{"formula": "Ru3CuAl2", "sg": "P-3m1", "case": "(11-20) surface, 8.4 Å film", "xc": "HISS", "E_vac − EF [eV]": 4.7}
{"formula": "MgMo2Si2", "sg": "#127", "case": "(100) surface plane, film thickness 9.9 Å", "xc": "r2SCAN+SOC", "E_vac − EF [eV]": 4.3}
{"formula": "TaNbPd", "sg": "#129", "case": "neutral tantalum vacancy (V_Ta), calculated in a cell of 24 atoms", "xc": "DFT-PBEsol", "D(E) averaged from about 0.4 eV below to about 0.4 eV above EF [states/eV per atom]": 0.800}
{"formula": "ordered Zr0.375Ti0.625N", "sg": "#22", "xc": "DFT (r2SCAN)", "length of lattice vector a [angstrom]": 6.215, "b [angstrom]": 6.218, "c [angstrom]": 17.50}
{"formula": "CdAt2", "sg": "#166", "case": "2D slab, 4L", "xc": "TASK", "ionization energy [eV]": 6.1}
{"formula": "RhAg2Zn5", "sg": "#139", "case": "(100) surface plane, film thickness 9.8 Å", "xc": "N12", "E_vac − EF [eV]": 4.1}
{"formula": "YScO4", "sg": "Cm", "case": "Lu substituting for Y, 1 in 4", "xc": "DFT-PBEsol", "length of lattice vector a [angstrom]": 6.658, "b [angstrom]": 3.524, "c [angstrom]": 5.880, "mean dopant-site bond length (CN = 7) [angstrom]": 2.250, "ΔV_atom/V_atom [%]": -0.763}
{"formula": "BaB6", "sg": "Pm-3m", "case": "(110) surface, 6.0 Å film", "xc": "DFT-PBEsol", "remark": "doubtful", "E_vac − EF [eV]": 4.5, "experiment": "BaB6 (Pm-3m): work function = 3.45 eV (Richardson work function, thermionic emission)"}
{"formula": "GaSBr", "sg": "#31", "xc": "HSE06+D3", "length of lattice vector a [angstrom]": 3.707, "b [angstrom]": 8.141, "c [angstrom]": 5.297}
{"formula": "HgTlInPbBr4", "sg": "#8", "xc": "hybrid DFT (HSE06)", "theoretical bandgap [eV]": 1.9}
{"formula": "Ca3Pd2Au7", "sg": "C2/m", "case": "Zr substituting for Ca (20-fold site), 1 in 9", "xc": "PET-OMAD-S (machine-learned potential)", "ΔE_sub [eV]": 1.6}
{"formula": "Ga2AlPSb2", "sg": "I-4m2", "case": "Sn substituting for Sb, 1 in 10", "xc": "DFT (r2SCAN)", "length of lattice vector a [angstrom]": 4.168, "c [angstrom]": 17.98, "mean dopant-site bond length (CN = 4) [angstrom]": 2.606, "ΔV_atom/V_atom [%]": 0.169}
{"formula": "Mo2As3", "sg": "#11", "xc": "DFT (r2SCAN)", "volume per atom [Å3/atom]": 18}
{"formula": "Sr4MoAlO8", "sg": "#65", "case": "neutral interstitial aluminum (Al_i), calculated in a cell of 28 atoms", "xc": "hybrid DFT (HSE06)", "D(E) averaged from about 0.4 eV below to about 0.4 eV above EF [states/eV per atom]": 0.058, "spin polarisation near the Fermi level [%]": 100, "total spin moment per cell [Bohr magnetons]": 5}
{"formula": "Nb2W2O11", "sg": "#166", "case": "2D slab, 2L", "xc": "HSE06+D3", "cleavage energy [J/m²]": 0.5}
{"formula": "Sr2AuGe3", "sg": "#69", "case": "substitutional cadmium on the gold site (Cd_Au), site fraction 1/4", "xc": "DFT (r2SCAN)", "length of lattice vector a [angstrom]": 8.706, "b [angstrom]": 9.330, "c [angstrom]": 14.98, "mean dopant-site bond length (CN = 3) [angstrom]": 2.577, "ΔV_atom/V_atom [%]": 1.254}
{"formula": "HfCo5", "sg": "F-43m", "xc": "MGGAC", "D(E) averaged from about 0.4 eV below to about 0.4 eV above EF [states/eV per atom]": 0.886, "spin polarisation near the Fermi level [%]": -56.01, "max. atomic spin moment ms [Bohr magnetons]": 1.888}
{"formula": "Fe2Al", "sg": "P-3m1", "xc": "OFR2", "remark": "doubtful: it includes the strain energy of another functional's geometry", "formation energy from the elements [eV/atom]": -0.2}
{"formula": "BaInP", "sg": "#62", "xc": "PET-OMat-S (machine-learned potential)", "softest optical mode frequency at q = 0 (negative if unstable) [cm-1]": 48.51}
{"formula": "TaAu5", "sg": "#12", "case": "(100) surface plane, film thickness 17.9 Å", "xc": "DFT (LDA)", "remark": "doubtful: it includes the strain energy of another functional's geometry", "surface energy [J/m²]": 1.5}
{"formula": "Y10Sn3As3", "sg": "#189", "xc": "hybrid DFT (HSE06)", "D(E) averaged from about 0.4 eV below to about 0.4 eV above EF [states/eV per atom]": 0.544}
{"formula": "La3BiS2", "sg": "P-3m1", "case": "(11-20) surface, 4.3 Å film", "xc": "DFT (r2SCAN)", "E_vac − EF [eV]": 2.6}
{"formula": "SnGe4Si7", "sg": "#8", "case": "substitutional indium on the germanium site (In_Ge) (site 3 of 4), site fraction 1/12", "xc": "GFN1-xTB (tight binding)", "theoretical electronic gap between occupied and empty levels [eV]": 0.000}
{"formula": "NbZnGa", "sg": "#129", "case": "(100) surface plane, film thickness 3.7 Å", "xc": "DFT-PBEsol", "remark": "doubtful", "D(E) averaged from about 0.2 eV below to about 0.2 eV above EF [states/eV per atom]": 0.684}